Computed values

Li₂NpF₈ (No. 139) by DFT-HSE06 => computed bandgap energy 3.1 eV